Calculated properties

According to r2SCAN+rVV10, the reaction B-N + HBr → B-Br + H-N of one molecule with one B-N bond in sp²-bonded amorphous BN (at one 1.48 Å B–N bond chosen for a low-energy product, with the attacked B bonded to 3 N and the leaving N bonded to 3 B at 102° and 143° to the bond, in the product) (remark: the glass is a bond-switching model; other bonds change too; the molecule splits at another bond first) has a q_Bader(attacked B) of 2.12 e, a net atomic charge of the leaving N from Bader analysis of -1.93 e, a Bader charge q of the Br from the incoming molecule of -0.61 e and an atoms-in-molecules (AIM) net charge of the transferred hydrogen of 0.41 e. According to r2SCAN+rVV10, the reaction B-O + H2 → B-H + H-O of one molecule with one B-O bond in B-doped silica glass with B/Si = 4/15 (simulated as Si30B8O72) (one 1.37 Å bond selected for a low-lying TS, attacked B [3 O], leaving O [1 B, 1 Si], angle 124° to the bond, reactant complex) (remark: the glass is a bond-switching model) has a q_Bader(attacked B) of 2.43 e, a net atomic charge of the leaving O from Bader analysis of -1.62 e, a Bader charge q of the attacking H from the incoming molecule of -0.02 e and an atoms-in-molecules (AIM) net charge of the transferred hydrogen of 0.02 e.